First-principles data

We ran r2SCAN meta-GGA on polar orthorhombic ZrO2 (space group 29) with cation-site Ba at 6.25% and compensating O vacancies on 3.12% of the O sublattice ((111) film at 0% biaxial strain, one quasi-random Zr30Ba2O62 cell, single domain, axis 1 the long one and 3 along the polarization as counted from fluorite) (remark: not checked against measurements) and found that its piezoelectric constant e33 is -1.57 C/m², its piezoelectric constant e31 is -1.88 C/m², its piezoelectric constant e32 is -2.38 C/m², its piezoelectric constant e15 is -0.46 C/m² and its piezoelectric constant e24 is 0.50 C/m².